{"compound": "CaBi3Ge3Sb5O24", "space_group": "No. 143", "method": "r²SCAN", "B0 [GPa]": 134}
{"compound": "TiMnFeSi", "space_group": "No. 216", "method": "r²SCAN", "highest magnetic moment on any atom [μ_B]": 0.83, "magnetization [T]": 0.25, "magnitude of the spin polarisation P at the Fermi energy [%]": 98, "energetic preference for ferromagnetism over the lowest-lying alternative ordering [meV per magnetic atom]": 32}